DFT results

| Compound | Case | Method | Remark | Result |
|---|---|---|---|---|
| the reaction CH3CH2OH* → CH3CH2O* + H* on Rh(111) precovered with 1.9 acac per nm² | 1.57 nm² cell, acac: acetylacetonate | optB88-vdW//rev-vdW-DF2 | the same calculation in rev-vdW-DF2 missed its lab check on clean surfaces' barriers; the barrier may be too high, as the path starts above the reactants' lowest state | activation barrier from the adsorbed reactant 1.03 eV; reverse activation barrier from the separately adsorbed products 0.85 eV |
| reaction Ru(cymene)(chd)* → Ru(cyclo[CH2CHCHCHCHCH])(cymene)* + H* on Ru(0001) precovered with 5.7 CO per nm² | 1.59 nm² cell, chd: 1,3-cyclohexadiene, cymene: p-cymene | r²SCAN+rVV10//rev-vdW-DF2 | the same calculation in rev-vdW-DF2 missed its lab check on clean surfaces' barriers | activation barrier from the adsorbed reactant 0.81 eV; energy of the transition state less that on the clean surface, both relative to the gas -0.31 eV |